DFT results

According to rSCAN, trigonal Sb₂AlAs₃ in P3m1, #156 (on the lattice of In2AlAs3) has a calculated energy gap of 0.00 eV.

At the TASK level, tetragonal ordered Ba₀.₅Sr₀.₅HfO₃ in P4/mmm, #123 (on the lattice of BaSrTi2O6) shows a calculated energy gap of 5.20 eV.

According to GW (G0W0@PBE), zinc blende ZnS in F4̄3m, #216 (+2% biaxial strain in the (001) plane) has a calculated energy gap of 3.33 eV. In experiments on unstrained ZnS (β, F-43m), the band gap is 3.54 eV (300 K).

According to DFT (PBEsol), beta-trisilicon tetranitride (started as P63/m) has a calculated energy gap of 4.18 eV. When Si3N4 (amorphous) is measured, the band gap is 5.0 eV (stoichiometric).

At the HSEsol level, monoclinic TiGeO₄ in P2₁/c, #14 (-1.5% uniaxial strain along [100]) shows a calculated energy gap of 3.15 eV.

At the DFT (PBEsol) level, cubic cesium hexabromoselenate(IV) in Fm3̄m, #225 shows a calculated energy gap of 1.73 eV.

At the mBJ level, Na2MgSn in P63/mmc (+2% uniaxial strain along [0001]) shows a calculated energy gap of 0.40 eV.

According to HSEsol, a nanosheet of SnPbF₈ has a calculated energy gap of 4.49 eV.

According to WC, Ge3Si3N8 in Cc has a calculated energy gap of 3.36 eV.

According to DFT (PBEsol), a nanosheet of NbWS₄ (-2% uniaxial strain in its plane, at right angles to a shortest lattice vector) has a calculated energy gap of 0.00 eV.

At the r2SCAN meta-GGA level, tetragonal ThSbTe in P4/nmm, #129 (+1% biaxial strain in the (100) plane) shows a calculated energy gap of 0.00 eV.

According to AM05, Si5C3 in Pm (+1% uniaxial strain along [100]) has a calculated energy gap of 0.00 eV.